Calculated properties

compound; space group; case; method; remark; result; observed
NiCo3Si8; Cmmm; -; GFN1-xTB (tight binding); -; volume 13.9 A^3/atom; -
rhombohedral SrCdF4; R-3m, rhombohedral; -; GLLB-SC; -; m_e* 0.66 m₀; -
orthorhombic KFeHf2O6; Amm2, orthorhombic; -; PBEsol; not the ground state; calculated band gap 0.44 eV; -
CdZnSSe; Pmc21; +2.4% uniaxial strain along [010], other dimensions held; Stillinger-Weber (force field); -; "energy relative to the unstrained structure 4.973 meV atom⁻¹; stress along the uniaxial loading direction (positive for tension) 2.802 GPa"; -
tetragonal YSi2TaO8; I-4m2, tetragonal; -; LDA; -; m_e* 1.79 m₀; -
tetragonal SrCaSn2O6; P4/mmm, tetragonal; -; PBE; -; E_f -2.10 eV atom⁻¹; -
GaS; -; sheet; MACE-MPA-0 (machine-learned potential); -; frequency of the lowest Γ-point optical mode (negative values denote imaginary frequencies) 70.81 1/cm; -
orthorhombic LaScAl2O6; Imm2, orthorhombic; -; MACE-MPA-0 (machine-learned potential); -; volume 10.5 A^3/atom; -
tetragonal PrOCl; P4/nmm, tetragonal; (001)-plane biaxial strain: +1.5%; LDA; -; strain component in the direction normal to (001) -1.619 %; -
trigonal Bi6Te5Se; P3m1, trigonal; -; HSE06@PBE; doubtful: the gap is so narrow that the bands may be crossed or inverted; calculated band gap 0.13 eV; -
2H-SiC; P63mc, hexagonal; -2.25% uniaxial deformation along [11-20]; HSE06@PBE; -; calculated smallest direct gap 5.138 eV; unstrained SiC (3C, F-43m): smallest direct gap 5.8 eV (X5v-X1c critical point transition, assigned with band calculation, reflectivity)
cubic Laves phase Be2Ta; -; under an applied pressure of 9 GPa; r2SCAN; -; "electronic DOS in a window of about ±0.2 eV centered on the Fermi energy 0.533 states/eV per atom; Voigt–Reuss–Hill shear modulus 140.8 GPa; Hill-averaged Young's modulus 343.3 GPa; C11 376.7 GPa; C12 117.2 GPa; C44 148.7 GPa"; -
theophrastite (H2NiO2); -; -; HSE06; -; calculated band gap 4.64 eV; optical gap 3.7 eV (approximate, p-type, discharged electrode material, optical absorption)
Mg3GeO4; Cm; -; rev-vdW-DF2; -; volume 10.9 A^3/atom; -
orthorhombic SnH4; Cmcm, orthorhombic; -; HSEsol; -; calculated band gap 0.00 eV; -
trigonal CdHgZnTe3; P3m1, trigonal; -; PBEsol; -; "a 4.494 Å; unit-cell parameter c 11.03 Å; density 6.555 g/cc; average nearest-neighbor distance 2.719 Å; d_min(Zn–first shell) 2.626 Å; longest center-to-vertex distance in the Zn coordination polyhedron 2.703 Å"; -